Computed values

Calculations on wurtzite AlN with Ga on 16.7% of the cation sites and Y on 16.7% of the cation sites (stress-free, one quasi-random Al32Ga8Y8N48 cell, single domain) with DFT (r2SCAN) (remark: not checked against measurements) yield an elastic stiffness coefficient c11 (Voigt notation) of 306 GPa, an elastic stiffness coefficient c12 (Voigt notation) of 136 GPa, an elastic stiffness coefficient c13 (Voigt notation) of 113 GPa, an elastic stiffness coefficient c33 (Voigt notation) of 293 GPa and an elastic stiffness coefficient c44 (Voigt notation) of 91 GPa.
With DFT (r2SCAN), we obtain for the polar Pca2₁ phase of ZrO₂ with 6.25 cat.% La and compensating vacancies on 1.56% of O sites (one Zr₃₀La₂O₆₃ quasi-random supercell as a single-domain (001) film, equibiaxial strain of -1%, Voigt axes set with 1 on the long axis and 3 on the polarization vector counted from the fluorite structure) (remark: not checked against measurements) an elastic stiffness coefficient c11 (Voigt notation) of 359 GPa, an elastic stiffness coefficient c22 (Voigt notation) of 356 GPa, an elastic stiffness coefficient c33 (Voigt notation) of 370 GPa, an elastic stiffness coefficient c23 (Voigt notation) of 129 GPa, an elastic stiffness coefficient c13 (Voigt notation) of 114 GPa and an elastic stiffness coefficient c12 (Voigt notation) of 148 GPa.